DFT results

a-SiO2 with an OH site density of 4.1 sites/nm², reaction O-H* + Ru(tmm)(CO)3 → O-Ru(CO)3(tmm·H)* (Ru(tmm)(CO)3 = tricarbonyl(trimethylenemethane)ruthenium) at a full inhibitor layer of butylphosphonic acid (bound by BuPO3H2 + OH* → PC4H10O3* + H2O; 3.4 per nm²), A = 1.45 nm², P = 10 Pa
functional: transition-state theory on HSE06-D3(BJ)//r²SCAN+rVV10
remark: not checked against measurements; a structure isn't fully relaxed; from a constrained structure, not a true saddle; one patch of a glass that a learned potential made; the final products' energy is unknown; the slab has a lower form; with estimated vibrations
log10 of the net rate per site in s⁻¹, ignoring competing reactions (150 °C): -40.6
log10 of the net rate per site in s⁻¹, ignoring competing reactions (250 °C): -33.2
log10 of the net rate per site in s⁻¹, ignoring competing reactions (350 °C): -28.1